formula	space group	system	method	remark	result
C8H8N4O2	P21/c, no. 14	-	DD-RSH-CAM	-	calculated band gap 7.47 eV
Zn3RuY3Ge2	P-62m, no. 189	-	DFT-PBEsol	-	lowest optical phonon at the zone centre (negative if imaginary) 94.36 cm⁻¹
C10H12N2	P21/c, no. 14	2 GPa	CAM-B3LYP	-	calculated band gap 7.82 eV
TaSn2MnO8	Imm2, no. 44	-	DFT-r2SCAN	-	density of states within about 0.4 eV of the Fermi level 0.116 states/eV per atom; spin polarisation near the Fermi level 99.98 %; largest spin moment on one atom 3.766 μB; energy relative to the Cmmm order -2.650 meV/atom
Al2Cu2GeO6	C2/m, no. 12	-	DFT-r2SCAN	-	mean electron effective mass 0.61 m_e
Ru3NbTa2	P4/mmm, no. 123	-	SCAN	-	density of states within about 0.2 eV of the Fermi level 0.620 states/eV per atom
Hf3VO8	P-4m2	-	SevenNet-0 (machine-learned potential)	-	lowest optical phonon at the zone centre (negative if imaginary) -125.3 cm⁻¹
Bi3Se4	R-3m, no. 166	2 GPa	r2SCAN+D3(BJ)	-	change in volume -4.949 %
wurtzite-stannite CdCu2SiSe4	-	-	vdW-DF	-	mean electron effective mass 0.10 m_e
PbSnSr8O12	R-3, no. 148	+2% strain along the [11-20] axis, no transverse cell relaxation	DFT-HSE06	-	onset of strong absorption (10 per μm) 4.395 eV; reflectance at 589 nm 10.05 %; refractive index at 589 nm 1.929; extinction coefficient at 589 nm 0.000; refractive index at 193 nm 2.352; extinction coefficient at 193 nm 0.463
Ta3O8	Pmma, no. 51	+1.5% strain along the [010] axis, no transverse cell relaxation	DFT-HSE06	-	calculated band gap 0.00 eV
InHgAsSe	R3m, no. 160	-	DFT-PBEsol	-	lowest optical phonon at the zone centre (negative if imaginary) 27.58 cm⁻¹; reflectance at 589 nm 39.29 %; refractive index at 589 nm 3.397; extinction coefficient at 589 nm 1.746; refractive index at 193 nm 1.488; extinction coefficient at 193 nm 2.079
In2Lu6N	Fm-3m, no. 225	-	PET-OMat-S (machine-learned potential)	-	shear modulus (Hill average) 44.44 GPa; Young's modulus (Hill average) 109.3 GPa; elastic constant C11 114.0 GPa; elastic constant C12 44.37 GPa; elastic constant C44 52.30 GPa; Poisson's ratio (Hill average) 0.230
CdRb2GeTe4	I-42m, no. 121	-	BLYP+D3	-	volume 36.7 Å³/atom
ReO3-type iron trifluoride	Pm-3m, no. 221	two-up, two-down spin sequence	DFT (LDA)	-	net magnetic moment 0.00 μB/atom
C18H10Br2O2S2	P21/c, no. 14	-	DFT (LDA)	doubtful: it includes the strain energy of another functional's geometry	formation energy -0.13 eV/atom